Simulation summary

Task: estimate the r2SCAN+rVV10 result for a 2D sheet of CrSeI (P2$_{1}$/m) (2 layers).
Answer: mean distance to the nearest neighbour 2.581 Å, height between the outermost atoms 9.784 Å and mean spacing of the layers 6.523 Å

Q: What does r²SCAN give for the BaCa$_{2}$Au$_{2}$ (010) surface (Cmc2$_{1}$) (14.6 Å film)?
A: The mean distance to the nearest neighbour is 3.030 Å, the distance between the film's outermost nuclei is 13.52 Å and the shortest distance between two atoms is 2.839 Å.

Task: estimate the r²SCAN result for the Nb$_{2}$V$_{3}$Mo$_{2}$ (10$\bar{1}$1) surface (R$\bar{3}$m) (7.5 Å film).
Answer: mean distance to the nearest neighbour 2.561 Å, distance between the film's outermost nuclei 6.525 Å and shortest distance between two atoms 2.486 Å

Q: What does PBEsol give for the (11$\bar{2}$0) surface plane of Ag$_{6}$TeO$_{6}$ (silver orthotellurate) (R$\bar{3}$) (10.3 Å film)?
A: The mean distance to the nearest neighbour is 2.038 Å, the distance between the film's outermost nuclei is 9.018 Å and the shortest distance between two atoms is 1.921 Å.

Q: What does r²SCAN give for the (010) surface of Sr2Ni2As2N (C2/m) (5.9 Å film)?
A: The mean distance to the nearest neighbour is 2.146 Å, the distance between the film's outermost nuclei is 4.257 Å and the shortest distance between two atoms is 1.710 Å.

Q: What does r²SCAN give for the Ga$_{3}$Al$_{2}$P$_{3}$Sb$_{2}$ (11$\bar{2}$0) surface (R3m) (8.1 Å film)?
A: The mean distance to the nearest neighbour is 2.401 Å, the distance between the film's outermost nuclei is 7.245 Å and the shortest distance between two atoms is 2.317 Å.

Task: estimate the r²SCAN result for the (001) surface of Zr2Ti2N3 (C2/m) (5.1 Å film).
Answer: mean distance to the nearest neighbour 2.077 Å, distance between the film's outermost nuclei 3.334 Å and shortest distance between two atoms 1.966 Å

Q: What does r²SCAN give for the La$_{6}$IrCo (10$\bar{1}$0) surface (R$\bar{3}$) (7.8 Å film)?
A: The mean distance to the nearest neighbour is 2.661 Å, the distance between the film's outermost nuclei is 6.340 Å and the shortest distance between two atoms is 2.200 Å.

Task: estimate the r²SCAN result for the (10$\bar{1}$0) surface plane of Ni$_{2}$Si (dinickel silicide) (P$\bar{6}$2m) (11.1 Å film).
Answer: mean distance to the nearest neighbour 2.308 Å, distance between the film's outermost nuclei 9.489 Å and shortest distance between two atoms 2.269 Å

Q: What does r²SCAN give for the (10-11) surface of Ir3Sn4 (R-3m) (10.7 Å film)?
A: The mean distance to the nearest neighbour is 2.666 Å, the distance between the film's outermost nuclei is 8.982 Å and the shortest distance between two atoms is 2.632 Å.

Task: estimate the r²SCAN result for the Y$_{2}$InN (001) surface (Cmcm) (4.8 Å film).
Answer: mean distance to the nearest neighbour 2.514 Å, distance between the film's outermost nuclei 2.777 Å and shortest distance between two atoms 2.261 Å

Q: What does r²SCAN give for the (001) surface of ZrPtSi2 (Cmcm) (9.8 Å film)?
A: The mean distance to the nearest neighbour is 2.471 Å, the distance between the film's outermost nuclei is 8.037 Å and the shortest distance between two atoms is 2.336 Å.

Task: estimate the PBEsol result for the (100) surface of CoGaGe (P4/nmm) (7.8 Å film).
Answer: mean distance to the nearest neighbour 2.356 Å, distance between the film's outermost nuclei 6.327 Å and shortest distance between two atoms 2.292 Å

Q: What does r²SCAN give for the (110) surface plane of PaO$_{2}$ (protactinium dioxide) (Fm$\bar{3}$m) (3.8 Å film)?
A: The mean distance to the nearest neighbour is 2.132 Å, the distance between the film's outermost nuclei is 1.911 Å and the shortest distance between two atoms is 2.132 Å.

Q: What does r²SCAN give for the ZrNbNiP (010) surface (P2$_{1}$/m) (5.3 Å film)?
A: The mean distance to the nearest neighbour is 2.392 Å, the distance between the film's outermost nuclei is 3.796 Å and the shortest distance between two atoms is 2.234 Å.

Q: What does r²SCAN give for the Au$_{2}$Ag$_{7}$ (10$\bar{1}$0) surface (P$\bar{6}$2m) (13.7 Å film)?
A: The mean distance to the nearest neighbour is 2.800 Å, the distance between the film's outermost nuclei is 11.68 Å and the shortest distance between two atoms is 2.759 Å.

Q: What does r²SCAN give for the Be$_{2}$SnSiP$_{4}$ (100) surface (I$\bar{4}$) (10.5 Å film)?
A: The mean distance to the nearest neighbour is 2.207 Å, the distance between the film's outermost nuclei is 9.797 Å and the shortest distance between two atoms is 2.105 Å.

Task: estimate the r²SCAN result for the Ta$_{2}$W$_{5}$ (0001) surface (R$\bar{3}$m) (19.3 Å film).
Answer: mean distance to the nearest neighbour 2.685 Å, distance between the film's outermost nuclei 18.00 Å and shortest distance between two atoms 2.516 Å

Task: estimate the r²SCAN result for the Sc$_{2}$Ni$_{2}$Zn (010) surface (Immm) (5.1 Å film).
Answer: mean distance to the nearest neighbour 2.378 Å, distance between the film's outermost nuclei 4.483 Å and shortest distance between two atoms 2.204 Å

Q: What does r²SCAN give for the (10-10) surface of Ni3Cu5In4 (P-3m1) (3.7 Å film)?
A: The mean distance to the nearest neighbour is 2.518 Å, the distance between the film's outermost nuclei is 4.368 Å and the shortest distance between two atoms is 2.496 Å.

Task: estimate the PBEsol result for the Ca$_{2}$Rh$_{2}$Sb (100) surface (C2/c) (19.2 Å film).
Answer: mean distance to the nearest neighbour 2.738 Å, distance between the film's outermost nuclei 17.31 Å and shortest distance between two atoms 2.542 Å

Task: estimate the HSE06 result for the LiBiF$_{4}$ (101) surface (I4$_{1}$/a) (9.6 Å film).
Answer: mean distance to the nearest neighbour 1.967 Å, distance between the film's outermost nuclei 8.422 Å and shortest distance between two atoms 1.807 Å

Task: estimate the r²SCAN result for the ZrIn$_{2}$Al (100) surface (I4/mmm) (6.2 Å film).
Answer: mean distance to the nearest neighbour 2.941 Å, distance between the film's outermost nuclei 4.460 Å and shortest distance between two atoms 2.817 Å

Task: estimate the r2SCAN+D3(BJ) result for a 2D sheet of TaPdNiTe$_{3}$ (P2$_{1}$/m) (2 layers).
Answer: mean distance to the nearest neighbour 2.578 Å, height between the outermost atoms 11.00 Å and mean spacing of the layers 6.976 Å